Q: What does r²SCAN give for Pt on Si's site next to interstitial O in diamond cubic Si (Fd-3m) (charge +1, Cs symmetry, atom: the defect's O, with 2 Si as neighbours)?
A: The Si-O-Si angle is 171 °.